DFT results

According to SCAN, HfZr₂TiN₄ (C2/m) (under uniaxial strain of +2% in the [001] direction) has an electronic DOS in a window of about ±0.2 eV centered on the Fermi energy of 0.364 states/eV per atom.
At the r2SCAN meta-GGA level, Hf₃CoPd₂Ge₃ (Amm2) shows an electronic DOS in a window of about ±0.2 eV centered on the Fermi energy of 0.549 states/eV per atom.